Computed values

Crystal  System  Theory  Remark  ⁷¹Ga NMR quadrupolar coupling parameter C_Q [MHz]
underdense amorphous InGaZnO4 of density 5.53 g/cm³  Ga atom (bonded to 4 O; 3.72 Å from the defect) at interstitial H (charge -1; as H on metal; nearest metals In at 1.9 Å, In at 2.0 Å, Zn at 2.2 Å, Ga at 3.2 Å and Zn at 3.3 Å)  LAK on r2SCAN geometries  such values missed their lab check; a learned potential made the glass; usually not the lowest form at this charge  -20.6